DFT results

Cd1 Cs2 Mg3 P4 Rb2 (space group Fmm2)
functional: DFT (PBEsol)
average electron effective mass: 0.24 m_0

K1 Li1 O2 Pd1 (space group C2/m)
functional: TASK
average electron effective mass: 1.94 m_0

Cu2 Li1 Rh3 S6 (space group R-3)
functional: r2SCAN meta-GGA
average electron effective mass: 0.30 m_0

Ba3 F8 Ra1 (space group Pm-3m)
functional: DFT (PBEsol)
average electron effective mass: 0.47 m_0

Se3 W1 (space group Pbcm)
functional: HSE12
average electron effective mass: 0.32 m_0

Ga1 Li1 Nb1 Rh1 (space group F-43m)
functional: HSE06 hybrid DFT
average electron effective mass: 0.30 m_0

As1 Ca1 Mg2 P1 (space group P3m1)
functional: HSE06 hybrid DFT
average electron effective mass: 0.37 m_0

H2 In2 O2 S1 Se1 (space group Pm)
functional: DFT (PBEsol)
average electron effective mass: 0.19 m_0

RbInI2 (space group C2/c)
functional: DFT (PBEsol)
remark: doubtful
average electron effective mass: 0.48 m_0

K2NaLiSSe (space group Pmm2)
functional: vdW-DF-C09
average electron effective mass: 0.28 m_0

Rb3NaAuICl2 (space group Pm)
functional: r2SCAN+D3(BJ)-ATM
remark: doubtful
average electron effective mass: 0.69 m_0

Cl6 Mg1 Sc1 Tl1 (space group P312)
functional: DFT (PBEsol)
average electron effective mass: 2.06 m_0

Cd3 Se2 Te3 Zn2 (space group R3m)
functional: r2SCAN meta-GGA
average electron effective mass: 0.10 m_0

I3 Li7 O2 (space group I4/mmm)
functional: r2SCAN+D4
average electron effective mass: 0.80 m_0

Ga1 In1 Lu3 N5 (space group Imm2)
functional: r2SCAN meta-GGA
average electron effective mass: 0.15 m_0

Mg1 Sb1 Tl1 (space group P4/nmm)
functional: MVS
average electron effective mass: 0.23 m_0